Calculated properties

Formula; Symmetry; Case; Functional; Remark; Result; experiment
tetragonal CdAs₂; I4₁22, tetragonal; -; r²SCAN; -; mean atomic volume 25.4 Å^3/atom; -
cubic MnLi₃N₂; Pn-3m, cubic; -; r²SCAN; -; mean atomic volume 9.0 Å^3/atom; -
hexagonal CaBaSb; P-62m, hexagonal; -; r2SCAN+rVV10; -; "ρ 4.55 g cm⁻³; decomposition energy (negative if stable) 96 meV atom⁻¹; cohesion energy 3.47 eV atom⁻¹; electronic density of states at the Fermi level N(EF) 0.29 per eV per atom"; -
α-Sr2VO4; I4/mmm; transition: Néel; r2SCAN linear response, Monte Carlo; -; antiferromagnetic ordering temperature T_N from linear-response exchange parameters 105 K; Néel temperature 8 K (K2NiF4 type, powder, muon spin rotation)
orthorhombic ZnCdRbSb₂; Cmme, orthorhombic; -; r2SCAN+rVV10; -; mean atomic volume 30.3 Å^3/atom; -
rhombohedral BiGa₂Sb; R3m, rhombohedral; -; GGA-PBE; -; net magnetic moment μ 0.00 Bohr magnetons per atom; -
monoclinic Mo₂KCl₇; C2, monoclinic; -; r²SCAN; -; mean atomic volume 25.0 Å^3/atom; -
monoclinic Lu₂GeO₅; C2/c, monoclinic; -; HSE; -; "computed smallest direct band-gap energy Eg,dir 5.49 eV; ρ 7.53 g cm⁻³; decomposition energy (negative if stable) 7 meV atom⁻¹"; -
NiInF3; Pm-3m; -; r2SCAN+U; -; mean atomic volume 13.6 Å^3/atom; -
hexagonal YbC₆; P6₃/mmc, hexagonal; -; r²SCAN; -; "ρ 5.68 g cm⁻³; decomposition energy (negative if stable) 60 meV atom⁻¹; cohesion energy 6.88 eV atom⁻¹; electronic density of states at the Fermi level N(EF) 0.25 per eV per atom"; -
FrBiF6; Fm-3m; -; HSE; -; computed bandgap 5.43 eV; -
tetragonal Bi₂Mn₂Ba; I4/mmm, tetragonal; -; r2SCAN+rVV10; -; "ρ 7.54 g cm⁻³; decomposition energy (negative if stable) -9 meV atom⁻¹; cohesion energy 3.39 eV atom⁻¹"; -
tetragonal Th₃Bi₂O₈I₂; I4mm, tetragonal; -; r2SCAN+rVV10; -; mean atomic volume 18.8 Å^3/atom; -
orthorhombic RhRuTh₂Ge₂; Imm2, orthorhombic; -; r²SCAN; -; formation enthalpy -0.83 eV atom⁻¹; -
monoclinic V₂Zr₄O₁₁; C2/m, monoclinic; -; GGA-PBE; -; formation enthalpy -2.99 eV atom⁻¹; -
wurtzite MgSe; P6₃mc, hexagonal; -; HSE; -; computed smallest direct band-gap energy Eg,dir 3.68 eV; MgSe (zinc blende, F-43m): band gap 4.05 eV (300 K)
SrSiN2; I-42d; -; r²SCAN; -; "ρ 4.54 g cm⁻³; decomposition energy (negative if stable) 58 meV atom⁻¹; cohesion energy 5.34 eV atom⁻¹"; -
BaBe4PdN4; P4/mcc; -; r2SCAN+rVV10; -; net magnetic moment μ 0.00 Bohr magnetons per atom; -
C36 Zn₂Ta; -; -; r²SCAN; -; formation enthalpy -0.16 eV atom⁻¹; -
monoclinic Cd₂PCl₂; P2₁/c, monoclinic; -; GGA-PBE; -; net magnetic moment μ 0.00 Bohr magnetons per atom; -
Sr2PCl; R-3m; -; G0W0 with the Bethe-Salpeter equation (from r2SCAN); -; "computed Eg^opt (G0W0+BSE) 2.55 eV; lowest direct excitonic transition energy from G₀W₀ and the Bethe–Salpeter equation 2.55 eV; computed electron–hole binding energy counted in the optical gap E_opt 0.30 eV"; -
tetragonal Hf₂Ca₂Ge₂O; I4/mmm, tetragonal; -; r²SCAN; -; "maximum magnetic moment on an individual atom 0.07 μB; magnetic polarization J 0.04 T; unsigned degree of spin polarisation at EF 29 %; energetic preference for ferromagnetism over the lowest-lying alternative ordering 5 meV per magnetic atom"; -
rhombohedral YH₂Cl; R-3m, rhombohedral; -; r2SCAN+D4; -; mean atomic volume 14.5 Å^3/atom; -
SiPO3N; R3; -; DD-r2SCANH; -; computed bandgap 9.46 eV; -
tetragonal AuCuPd; P4/mmm, tetragonal; -; r²SCAN; the crystal is unstable; energy released upon reaction with solid S 0.94 eV atom⁻¹; -
hexagonal BiTlTe₂; P6₃/mmc, hexagonal; -; HSE06 with spin-orbit coupling; -; SOC-induced band gap narrowing (HSE06) 0.94 eV; -
rhombohedral Zn₄KP₃; R-3m, rhombohedral; -; HSEsol; -; computed bandgap 1.08 eV; -
VOF2·H2O; Cm; -; r2SCAN+rVV10; -; mean atomic volume 10.8 Å^3/atom; -
Na5CuO2Se; P4/mmm; -; HSE; -; computed bandgap 2.93 eV; -
cubic Ir₃ZrB; Pm-3m, cubic; -; GGA-PBE; -; mean atomic volume 14.5 Å^3/atom; -
orthorhombic Pt₃NaO₆; Cmmm, orthorhombic; -; r²SCAN; -; "maximum magnetic moment on an individual atom 0.19 μB; magnetic polarization J 0.06 T; unsigned degree of spin polarisation at EF 51 %"; -
tetragonal MoFeO₄; P-42₁m, tetragonal; -; r2SCAN+U; -; "current spin polarization along the optimal direction 0.0 %; largest altermagnetic splitting between spin-up and spin-down bands 0.00 eV; mean altermagnetic band splitting 0.000 eV; E(lowest non-altermagnetic order) − E(lowest altermagnetic order) -10.4 meV per magnetic atom"; -